Q: What does r²SCAN give for CsGaF4 [P4/mmm, no. 123]?
A: The electron mass (in the ab plane) is 0.50 m_e and the electron mass (along c) is 0.61 m_e.

Q: What does r²SCAN give for PdAu [P2/m]?
A: The states at the Fermi level per eV per atom of its element (Pd 4d) is 0.88 and the states at the Fermi level per eV per atom of its element (Au 5d) is 0.15.

Q: What does r²SCAN give for Ca2IrAgN [P4/mmm, no. 123]?
A: The permittivity at 633 nm (ε1) is -4.5 and the permittivity at 633 nm (ε2) is 12.

Q: What does r²SCAN give for Fe6CoPt [R-3m, no. 166]?
A: The net moment is 2.40 μB/atom.

Task: estimate the r²SCAN result for BaPdCuSn2 [I-4m2].
Answer: permittivity at 633 nm (ε1) -1.2 and permittivity at 633 nm (ε2) 11

Task: estimate the r²SCAN result for TiPdAg [P4/nmm, no. 129].
Answer: states at the Fermi level per eV per atom of its element (Ti 3d) 0.80, states at the Fermi level per eV per atom of its element (Pd 4d) 0.22 and states at the Fermi level per eV per atom of its element (Ag 4d) 0.036

Q: What does HSE06 give for TlWSbO6 [Ima2, no. 46]?
A: The computed band gap is 4.17 eV.

Q: What does r²SCAN give for Sc2WB6 [P6/mmm]?
A: The nearest neighbours (B–B) is 1.76 Å, the nearest neighbours (W–B) is 2.44 Å and the nearest neighbours (Sc–B) is 2.46 Å.